Computed values

evGW@r2SCAN gives Zr3SSe5 (space group P3m1) (at 4 GPa) a computed band gap of 0.62 eV.
DFT-PBEsol predicts that Ga2ZnTe4 (space group P-42m, No. 111) (constrained to the ZnAl2Te4 lattice) (remark: doubtful) has a one-third of the trace of the high-frequency dielectric tensor of 11.31 and an orientationally averaged refractive index in the long-wavelength limit of 3.364.